DFT results

Crystal & Symmetry & lab value & Functional & net magnetization [μB per atom] \\
\hline
Pd6ScO8 & Fm-3m & - & r²SCAN & 0.00 \\
Ba$_2$ZrVO$_6$ & I4/mmm & - & r²SCAN+U & 0.00 \\
CuNiFeF$_6$ & P4$_2$nm & - & r²SCAN+U & 0.33 \\
KEu(SO4)F & P-1 & - & r²SCAN & 0.88 \\
CuCr2Te4 & Fd-3m & saturation moment per atom 0.704 μB (normal spinel) & r²SCAN+rVV10 & 0.78 \\
C28H16N10NiS4 & I-4 & - & r²SCAN+rVV10 & 0.03 \\
Li$_3$PdNp$_2$S$_6$ & C2/m & - & r²SCAN & 0.00 \\
Cu2Ge3O8 & C2/m & - & r²SCAN & 0.00 \\
ScZrCu$_2$ & P4/mmm & - & r²SCAN & 0.00 \\
Hf$_2$TiZn$_6$ & P6/mmm & - & r²SCAN & 0.00 \\
KTlTcBr6 & P-31c & - & r²SCAN+rVV10 & 0.00 \\
Nb$_4$Mo$_3$Mn & P4/mmm & - & r²SCAN & 0.00 \\
MnRuAl$_{12}$ & Amm2 & - & r²SCAN & 0.00 \\
RbPuO$_3$Cl & P2$_1$/m & - & r²SCAN & 0.00 \\
FePdSe$_4$ & C2/m & - & r²SCAN+rVV10 & 0.40 \\
Ti$_2$FeB$_2$ & P4/mbm & - & r²SCAN & 0.00 \\
BaEuZn$_2$O$_2$Se$_2$ & P3m1 & - & r²SCAN & 0.87 \\
rhombohedral Cr$_2$S$_3$ & - & - & r²SCAN & 0.00 \\
LaYSc4 & Cmcm & - & r²SCAN & 0.00 \\
K$_4$MnO$_4$ & P-1 & - & r²SCAN+U & 0.33 \\
Mn$_6$SiB$_2$ & Immm & - & r²SCAN & 0.00 \\
Mo$_3$Cr$_4$ & I4/mmm & - & r²SCAN & 0.00 \\
La2FeIr4Ge3 & P-4m2 & - & r²SCAN & 0.00 \\
CrAsS$_3$ & Pnma & - & r²SCAN+rVV10 & 0.00 \\